{"formula": "LuBiAl2O6", "sg": "P4/mmm", "xc": "DFT (r2SCAN)", "energy of formation [eV/atom]": -2.8}